Calculated properties

compound & symmetry & system & theory & remark & result & experiment \\
\hline
C2Ge2Si3Ta & #6 & boron atom occupying a carbon lattice site (4-fold site), doped with 25% boron & DFT (PBE) & - & lattice parameter along the a axis 5.512 Å; cell parameter along the b axis 3.155 Å; cell length c 7.211 Å; average distance from the impurity site to the 4 nearest atoms 1.950 Å; per-atom volume change ΔV/V0 7.102 % & - \\
AlN2Sc & #166 & carbon atom occupying a nitrogen lattice site, 1 in every 14 substituted & DFT (PBE) & - & lattice parameter along the a axis 3.073 Å; cell length c 14.81 Å; average distance from the impurity site to the 6 nearest atoms 2.174 Å; per-atom volume change ΔV/V0 0.947 % & - \\
GeSi3 & #115 & cobalt atom occupying a silicon lattice site (next to 4 Si), 1 in every 24 substituted & DFT (PBEsol) & - & lattice parameter along the a axis 3.873 Å; cell length c 5.431 Å; average distance from the impurity site to the 4 nearest atoms 2.210 Å; per-atom volume change ΔV/V0 -1.292 % & - \\
C5NbTa4 & #139 & nitrogen atom occupying a carbon lattice site (next to 6 Ta), doped with 10% nitrogen & DFT (PBE) & - & lattice parameter along the a axis 3.162 Å; cell length c 22.39 Å; average distance from the impurity site to the 6 nearest atoms 2.256 Å; per-atom volume change ΔV/V0 -0.348 % & - \\
AuMg3 & #194 & biaxially strained by -0.8% in the (0001) plane & DFT (PBE) & - & lattice parameter along the a axis 4.669 Å; cell length c 8.575 Å & unstrained AuMg3 (hP8, P63/mmc): a = 4.64 Å \\
SnBiSbSe4 & - & sheet & r2SCAN meta-GGA & - & lattice parameter along the a axis 4.134 Å; distance between the outermost atomic planes 10.44 Å & - \\
AlGaN2 & #8 & biaxially strained by -1% in the (11-20) plane & DFT (PBEsol) & - & lattice parameter along the a axis 5.390 Å; cell parameter along the b axis 3.170 Å; cell length c 5.042 Å & - \\
demicheleite-(I) (BiIS) & - & hafnium atom occupying a bismuth lattice site, 1 in every 8 substituted & r2SCAN+D3(BJ) & - & lattice parameter along the a axis 8.579 Å; cell parameter along the b axis 4.167 Å; cell length c 10.59 Å; average distance from the impurity site to the 3 nearest atoms 2.428 Å; per-atom volume change ΔV/V0 1.475 % & - \\
CrPtTe2 & P-3m1 & - & DFT (PBEsol) & doubtful & lattice parameter along the a axis 4.183 Å & - \\
GaMgO4Sc & #160 & - & DFT (PBE) & - & lattice parameter along the a axis 3.333 Å; cell length c 25.33 Å; density 4.149 g cm⁻³; average nearest-neighbour interatomic distance 1.991 Å; shortest interatomic contact 1.925 Å & - \\
In3Al3P5As & P3m1 & - & DFT (PBEsol) & - & lattice parameter along the a axis 4.022 Å; cell length c 19.90 Å & - \\
CN2Zr3 & #164 & - & DFT (PBEsol) & - & lattice parameter along the a axis 3.255 Å; cell length c 7.942 Å & - \\